First-principles data

Compound & Space group & Functional & Remark & Result \\
\hline
InSe₂O₅F & C222₁, No. 20 & r2SCAN & - & largest phonon frequency in the Brillouin zone 906 cm-1; maximum longitudinal phonon frequency at the Gamma point 906 cm-1; first moment of the normalized phonon density of states 341 cm-1; TD derived from the average phonon frequency 655 K; largest phonon band gap 101 cm-1; zero-point vibrational energy 63.5 meV/atom \\
AuF3 & R-3c & r2SCAN & - & largest phonon frequency in the Brillouin zone 532 cm-1; maximum longitudinal phonon frequency at the Gamma point 532 cm-1; first moment of the normalized phonon density of states 210 cm-1; TD derived from the average phonon frequency 403 K; largest phonon band gap 20 cm-1; zero-point vibrational energy 39.1 meV/atom \\
BaSn₃O₄ & P6̄2c, No. 190 & r2SCAN & - & largest phonon frequency in the Brillouin zone 636 cm-1; maximum longitudinal phonon frequency at the Gamma point 633 cm-1; first moment of the normalized phonon density of states 251 cm-1; TD derived from the average phonon frequency 481 K; largest phonon band gap 45 cm-1; zero-point vibrational energy 46.7 meV/atom \\
SrRu₃O₉ & P2₁/m, No. 11 & r2SCAN & may be too low, without LO-TO splitting & largest phonon frequency in the Brillouin zone 727 cm-1 \\
Cs₂MnRhH₆ & P3̄m1, No. 164 & r2SCAN & has imaginary modes; may be too low, without LO-TO splitting & largest phonon frequency in the Brillouin zone 1459 cm-1 \\
Nb7B6C3 & Cmmm & r2SCAN & - & largest phonon frequency in the Brillouin zone 783 cm-1; first moment of the normalized phonon density of states 429 cm-1; TD derived from the average phonon frequency 822 K; largest phonon band gap 108 cm-1; zero-point vibrational energy 79.7 meV/atom; cv at 298 K 0.369 J g⁻¹ K⁻¹ \\
SrMgSi₂ & Pnma, No. 62 & r2SCAN & - & largest phonon frequency in the Brillouin zone 435 cm-1; first moment of the normalized phonon density of states 209 cm-1; TD derived from the average phonon frequency 400 K; largest phonon band gap 38 cm-1; zero-point vibrational energy 38.8 meV/atom; cv at 298 K 0.539 J g⁻¹ K⁻¹ \\
Nb₇B₄C₄ & Immm, No. 71 & r2SCAN & - & largest phonon frequency in the Brillouin zone 743 cm-1; first moment of the normalized phonon density of states 416 cm-1; TD derived from the average phonon frequency 799 K; largest phonon band gap 137 cm-1; zero-point vibrational energy 77.5 meV/atom; cv at 298 K 0.356 J g⁻¹ K⁻¹ \\
Ba6Lu2W3O18 & R-3m & r2SCAN & - & largest phonon frequency in the Brillouin zone 853 cm-1; maximum longitudinal phonon frequency at the Gamma point 853 cm-1; first moment of the normalized phonon density of states 301 cm-1; TD derived from the average phonon frequency 577 K; largest phonon band gap 82 cm-1; zero-point vibrational energy 55.9 meV/atom \\
Ba₂La₄CuPtO₁₀ & Cmmm, No. 65 & r2SCAN & - & largest phonon frequency in the Brillouin zone 703 cm-1; first moment of the normalized phonon density of states 253 cm-1; TD derived from the average phonon frequency 485 K; largest phonon band gap 0 cm-1; zero-point vibrational energy 47.0 meV/atom; cv at 298 K 0.309 J g⁻¹ K⁻¹ \\
Sc₃GaC & Pm3̄m, No. 221 & r2SCAN & may be too low, without LO-TO splitting & largest phonon frequency in the Brillouin zone 602 cm-1 \\
Nb₇Ru₆B₈ & P6/m, No. 175 & r2SCAN & - & largest phonon frequency in the Brillouin zone 687 cm-1; first moment of the normalized phonon density of states 335 cm-1; TD derived from the average phonon frequency 643 K; largest phonon band gap 166 cm-1; zero-point vibrational energy 62.3 meV/atom; cv at 298 K 0.307 J g⁻¹ K⁻¹ \\
AgMn₂InSe₄ & I4̄2m, No. 121 & r²SCAN+rVV10 & - & largest phonon frequency in the Brillouin zone 245 cm-1; maximum longitudinal phonon frequency at the Gamma point 245 cm-1; first moment of the normalized phonon density of states 138 cm-1; TD derived from the average phonon frequency 265 K; largest phonon band gap 13 cm-1; zero-point vibrational energy 25.7 meV/atom \\
LiAlSe₂ & Pna2₁, No. 33 & r2SCAN & - & largest phonon frequency in the Brillouin zone 421 cm-1; maximum longitudinal phonon frequency at the Gamma point 421 cm-1; first moment of the normalized phonon density of states 226 cm-1; TD derived from the average phonon frequency 434 K; largest phonon band gap 87 cm-1; zero-point vibrational energy 42.1 meV/atom \\
Pr₂O₂Se & P3̄m1, No. 164 & r2SCAN & - & largest phonon frequency in the Brillouin zone 528 cm-1; maximum longitudinal phonon frequency at the Gamma point 527 cm-1; first moment of the normalized phonon density of states 233 cm-1; TD derived from the average phonon frequency 447 K; largest phonon band gap 41 cm-1; zero-point vibrational energy 43.3 meV/atom \\
CaV₂(PO₄)₃ & C2, No. 5 & r²SCAN+U & - & largest phonon frequency in the Brillouin zone 1203 cm-1; maximum longitudinal phonon frequency at the Gamma point 1203 cm-1; first moment of the normalized phonon density of states 485 cm-1; TD derived from the average phonon frequency 931 K; largest phonon band gap 180 cm-1; zero-point vibrational energy 90.2 meV/atom \\